Simulation summary

atomic fluorine occupying a subsurface interstice of cobalt/silicon-terminated CoSi2(110), energetically most favourable site 2.15–4.3 Å into the slab, at 1.2 F atoms per square nanometre by rev-vdW-DF2 => height of F above the clean surface's top atoms -2.15 Å, distance from F to the nearest Si 1.83 Å, distance from F to the nearest Co 1.93 Å, Bader charge of F -0.94 e